First-principles data

ErPdAsP (space group #129), (100) slab, film thickness 3.9 Å by DFT (PBEsol) => work function 4.27 eV
VNi3, (10-10) film, about 8 Å thick by HSEsol => work function 4.92 eV